{"compound": "TlCdCrCl6 (11-20)", "space_group": "No. 149", "system": "9.7 Å film", "method": "optB88-vdW", "CBM depth below vacuum [eV]": 5.69}
{"compound": "TiAl3N4 (1 0 0)", "space_group": "No. 139", "system": "10.3 Å film", "method": "HSE03", "D(E) averaged from about 0.2 eV below to about 0.2 eV above EF [states/eV per atom]": 0.224}
{"compound": "Ir3RhIn4", "space_group": "No. 139", "method": "DFT (PBEsol)", "D(E) averaged from about 0.4 eV below to about 0.4 eV above EF [states/eV per atom]": 0.478}
{"compound": "Cu2CdGeS3Te", "space_group": "No. 8", "method": "DFT (r2SCAN)", "average electron effective mass [m0]": 0.11}
{"compound": "CaSCl", "space_group": "C2/m", "method": "HSE06+D3", "volume [Å3/atom]": 23.5}
{"compound": "Cs2TaF2Br4 (1 1 0)", "space_group": "No. 12", "system": "6.1 Å film", "method": "hybrid DFT (HSE06)", "remark": "doubtful: it includes the strain energy of another functional's geometry", "surface energy per unit area [J/m²]": 0.05}
{"compound": "Ba2SrSeO6", "space_group": "No. 225", "system": "sulfur replacing oxygen (S_O), 1 in 24", "method": "hybrid DFT (HSE06)", "calculated largest energy gap near the Fermi level [eV]": 4.048, "calculated ε(lowest unoccupied) − ε(highest occupied) [eV]": 4.048}
{"compound": "cation-ordered rock-salt Li3NbO4", "system": "scandium replacing niobium (Sc_Nb), 1 in 4", "method": "LAK", "remark": "doubtful: it includes the strain energy of another functional's geometry", "substitution energy E_sub [eV]": 3.50}
{"compound": "SnS (0 0 1)", "space_group": "No. 19", "system": "19.4 Å film", "method": "hybrid DFT (HSE06)", "remark": "doubtful: the cells may differ in a second way, such as a distortion that only some of them made, so their differences needn't come from the stated change", "IP [eV]": 4.55, "expt.": "SnS (Pnma): ionisation energy 4.71 eV (single crystal, 300 K, XPS)"}
{"compound": "Mg3ZnIn (1 1 0)", "space_group": "No. 12", "system": "8.1 Å film", "method": "SCAN+rVV10", "remark": "doubtful: it includes the strain energy of another functional's geometry", "surface energy per unit area [J/m²]": 0.90}
{"compound": "Sc2NiAl4Ge2 (0 0 1)", "space_group": "No. 139", "system": "9.3 Å film", "method": "PBEsol+DMFT", "highest long-lived on-site d-electron moment in the paramagnetic (PM) phase [μ_B]": 0.024, "maximum equal-time d-shell moment [μ_B]": 0.941, "effective mass enhancement": 1.011}
{"compound": "PdSe6I2", "space_group": "No. 2", "system": "two-dimensional crystal, 3 layers", "method": "HSE03", "IP [eV]": 6.08}